Within r2SCAN+rVV10, GeH4 adsorbed on Ge(100)-(2×1), with one OH and one H on each dimer, and every OH on the same side of the row (coverage 0.78 per nm², intact) is found to have a min. nonbonded d(Ge···O), Ge in adsorbate, O in surface of 3.07 Å and a largest Ge-H bond length change upon adsorption of 0.007 Å.